Within PET-MAD-S 1.6 (machine-learned potential), Ba$_{3}$MgAg$_{2}$ [P4/mmm] is found to have a Voigt–Reuss–Hill shear modulus of 11.84 GPa, a Young's modulus (Voigt–Reuss–Hill average) of 30.61 GPa, a single-crystal elastic constant C11 of 37.50 GPa, a single-crystal elastic constant C12 of 17.02 GPa, a single-crystal elastic constant C13 of 19.50 GPa and a single-crystal elastic constant C33 of 34.45 GPa.

Within PET-OMat-S (machine-learned potential), Co$_{2}$P$_{2}$SeS [P2$_{1}$] is found to have a Voigt–Reuss–Hill shear modulus of 106.8 GPa, a Young's modulus (Voigt–Reuss–Hill average) of 255.6 GPa, a highest Gamma-point phonon wavenumber of the calculated cell of 433.2 1/cm, a ΔE$_{mix}$ vs. P213 CoPSe and P213 CoPS of 14.27 meV/atom, a polycrystalline Poisson's ratio ν (Hill average) of 0.197 and a longitudinal wave velocity of the polycrystalline aggregate of 6.991 km/s.

Within PBEsol, RhGaS [Pmn2$_{1}$] is found to have a Voigt–Reuss–Hill shear modulus of 71.04 GPa, a Young's modulus (Voigt–Reuss–Hill average) of 181.1 GPa, a polycrystalline Poisson's ratio ν (Hill average) of 0.275, a longitudinal wave velocity of the polycrystalline aggregate of 5.643 km/s and a transverse sound velocity v$_{t}$ of the polycrystalline aggregate of 3.145 km/s.

HfCrSi$_{2}$C$_{4}$ [P3m1] was studied in SevenNet-0 (machine-learned potential) (remark: doubtful: the cell is unstable against strain in DFT), where its Voigt–Reuss–Hill shear modulus equals 64.28 GPa, its Young's modulus (Voigt–Reuss–Hill average) equals 174.2 GPa, its single-crystal elastic constant C11 equals 296.1 GPa, its single-crystal elastic constant C12 equals 145.0 GPa, its single-crystal elastic constant C13 equals 147.9 GPa and its single-crystal elastic constant C33 equals 327.7 GPa.

Within PET-MAD-S 1.6 (machine-learned potential), SrTiN$_{2}$ [R-3m] is found to have a Voigt–Reuss–Hill shear modulus of 123.7 GPa, a Young's modulus (Voigt–Reuss–Hill average) of 298.8 GPa, a single-crystal elastic constant C11 of 314.2 GPa, a single-crystal elastic constant C12 of 102.7 GPa, a single-crystal elastic constant C13 of 69.86 GPa and a single-crystal elastic constant C33 of 426.4 GPa.

CaZnGa$_{2}$ [Cmcm] was studied in SevenNet-0 (machine-learned potential), where its Voigt–Reuss–Hill shear modulus equals 11.47 GPa, its Young's modulus (Voigt–Reuss–Hill average) equals 31.94 GPa, its polycrystalline Poisson's ratio ν (Hill average) equals 0.393, its longitudinal wave velocity of the polycrystalline aggregate equals 3.561 km/s, its transverse sound velocity v$_{t}$ of the polycrystalline aggregate equals 1.495 km/s and its Debye characteristic temperature from elastic data equals 186.0 K.

Ca$_{3}$MgPBiI$_{2}$ [Pm] was studied in PBEsol, where its Voigt–Reuss–Hill shear modulus equals 17.52 GPa, its Young's modulus (Voigt–Reuss–Hill average) equals 43.76 GPa, its polycrystalline Poisson's ratio ν (Hill average) equals 0.249, its longitudinal wave velocity of the polycrystalline aggregate equals 3.494 km/s and its transverse sound velocity v$_{t}$ of the polycrystalline aggregate equals 2.021 km/s.

Rb$_{2}$KInI$_{2}$Br$_{2}$ [P2/m] was studied in PBEsol, where its Voigt–Reuss–Hill shear modulus equals 6.25 GPa, its Young's modulus (Voigt–Reuss–Hill average) equals 16.35 GPa, its highest Gamma-point phonon wavenumber of the calculated cell equals 130.5 1/cm, its ΔE$_{mix}$ vs. P2/m Rb$_{2}$KInBr$_{4}$ and P2/m Rb$_{2}$KInI$_{4}$ equals 12.63 meV/atom, its polycrystalline Poisson's ratio ν (Hill average) equals 0.307 and its longitudinal wave velocity of the polycrystalline aggregate equals 2.466 km/s.

La6MoSe12 [R-3] was studied in PET-OMAD-S (machine-learned potential), where its Voigt–Reuss–Hill shear modulus equals 12.68 GPa, its Young's modulus (Voigt–Reuss–Hill average) equals 33.60 GPa, its single-crystal elastic constant C11 equals 56.73 GPa, its single-crystal elastic constant C12 equals 30.97 GPa, its single-crystal elastic constant C13 equals 20.60 GPa and its single-crystal elastic constant C33 equals 38.95 GPa.

Within PET-OMat-S (machine-learned potential), La$_{2}$Ag$_{2}$SiSn [P3m1] is found to have a Voigt–Reuss–Hill shear modulus of 33.00 GPa, a Young's modulus (Voigt–Reuss–Hill average) of 84.51 GPa, a single-crystal elastic constant C11 of 124.2 GPa, a single-crystal elastic constant C12 of 54.48 GPa, a single-crystal elastic constant C13 of 46.18 GPa and a single-crystal elastic constant C33 of 67.67 GPa.

Within MACE-MPA-0 (machine-learned potential), Ga$_{3}$NPSb [P3m1] is found to have a Voigt–Reuss–Hill shear modulus of 16.11 GPa, a Young's modulus (Voigt–Reuss–Hill average) of 44.27 GPa, a single-crystal elastic constant C11 of 70.84 GPa, a single-crystal elastic constant C12 of 42.21 GPa, a single-crystal elastic constant C13 of 53.26 GPa and a single-crystal elastic constant C33 of 105.7 GPa.

Sc6NiRu2Ir3 [C2/m] was studied in MACE-MPA-0 (machine-learned potential), where its Voigt–Reuss–Hill shear modulus equals 71.59 GPa, its Young's modulus (Voigt–Reuss–Hill average) equals 186.0 GPa, its highest Gamma-point phonon wavenumber of the calculated cell equals 262.9 1/cm, its ΔE$_{mix}$ vs. P4/mmm Sc$_{2}$RuIr and P4/mmm Sc$_{2}$NiIr equals -7.605 meV/atom, its polycrystalline Poisson's ratio ν (Hill average) equals 0.299 and its longitudinal wave velocity of the polycrystalline aggregate equals 5.186 km/s.